Compound  System  Theory  Remark  Result
InGaZnO4 (amorphous, low density, 5.24 g/cm³)  In atom (bonded to 5 O; 3.72 Å from the defect) at an O vacancy (charge 0; the missing O was bonded to 1 In, 1 Ga and 1 Zn; nearest metals In at 1.4 Å, Ga at 1.4 Å, Zn at 2.6 Å, Zn at 3.4 Å and Zn at 3.5 Å)  r2SCAN  such values missed their lab check, which had only other elements; a learned potential made the glass  quadrupole coupling C_Q of ¹¹⁵In 198 MHz; field-gradient asymmetry η 0.86
a-InZnO (In:Zn = 1:1)  In atom (bonded to 5 O; to 6 O without the defect; 2.46 Å from the defect) at an O vacancy (charge +2; the missing O was bonded to 4 In; nearest metals In at 2.3 Å, In at 2.3 Å, In at 2.3 Å, In at 2.5 Å and In at 3.3 Å)  HSE06 on r2SCAN geometries  such values missed their lab check, which had only other elements; a learned potential made the glass; the structure isn't a minimum in HSE06; includes a lasting rearrangement of the glass  quadrupole coupling C_Q of ¹¹⁵In -226 MHz
amorphous mixed oxide of indium, gallium and zinc in the atomic proportions 5:1:6  In atom (bonded to 5 O; 3.54 Å from the defect) at an O vacancy (charge 0; the missing O was bonded to 2 In, 1 Ga and 1 Zn; nearest metals Ga at 1.6 Å, In at 1.8 Å, Zn at 2.3 Å, In at 2.7 Å and In at 3.5 Å)  r2SCAN  such values missed their lab check, which had only other elements; a learned potential made the glass; the sign means little, as η is near 1  quadrupole coupling C_Q of ¹¹⁵In -133 MHz; field-gradient asymmetry η 0.97
amorphous mixed oxide of indium, gallium and zinc in the atomic proportions 3:1:1  In atom (bonded to 6 O; 3.35 Å from the defect) at an O vacancy holding one H (charge +1; as H on metal; the missing O was bonded to 2 In, 1 Ga and 1 Zn; nearest metals Ga at 1.9 Å, In at 2.4 Å, In at 2.5 Å, Zn at 2.6 Å and In at 3.4 Å)  r2SCAN  such values missed their lab check, which had only other elements; a learned potential made the glass  quadrupole coupling C_Q of ¹¹⁵In 243 MHz; field-gradient asymmetry η 0.12